We ran r²SCAN+rVV10 on the band of the Si-O stretch of OH bonded to Si (mixed with the motion of the slab's own bonds; the lower in wavenumber of 2 such; one mode per cell) at the reacting site before the step O-HfCl3* + H2O → O-HfCl2(OH)* + HCl (earlier: HfCl4 binds at O-H and loses Cl as HCl) on hydroxylated α-cristobalite SiO$_{2}$(101) (single silanols, 4.9 OH/nm²) (1.6 nm² cell) and found that its average length of the stretching bonds is 1.634 Å, its Cartesian IFC between the bonded atoms in the bond direction is 25.3 eV/Å² and its relative weight of the specified vibration in the band is 73 %.